Computed values

[DFT-r2SCAN] InTlBa2 (space group Amm2): mean Bader charge (Ba) = 1.09 e, mean Bader charge (Tl) = -1.10 e, mean Bader charge (In) = -1.07 e
[r²SCAN+rVV10] PtGeO4 (space group C2/m): mean Bader charge (Pt) = 1.62 e, mean Bader charge (Ge) = 2.43 e, mean Bader charge (O) = -1.01 e
[DFT-r2SCAN] Be2BaAsP (space group I4mm): mean Bader charge (Ba) = 1.37 e, mean Bader charge (Be) = 1.60 e, mean Bader charge (As) = -2.23 e, mean Bader charge (P) = -2.33 e
[DFT-r2SCAN] IrNbTi2 (space group Ama2): mean Bader charge (Ti) = 1.11 e, mean Bader charge (Nb) = 0.43 e, mean Bader charge (Ir) = -2.65 e